{"compound": "C6H14F2N2O10Sn2", "space_group": "P-1", "system": "at 1 GPa", "method": "GLLB-SC", "mean electron effective mass [m_e]": 3.79}
{"compound": "Zr4SnC2Sb", "space_group": "P-6m2", "method": "r2SCAN", "volume [Å³/atom]": 18}
{"compound": "Fe2Rh4InGa", "space_group": "P4/mmm", "method": "LDA", "net magnetic moment [μB/atom]": 1.0}
{"compound": "Mg2Sc2Pd3Pt9", "space_group": "Cm", "system": "Cm order with 33% unlike pairs", "method": "HSE06", "remark": "doubtful: it includes the strain energy of another functional's geometry", "energy relative to the I4/mmm order [meV/atom]": 0.647}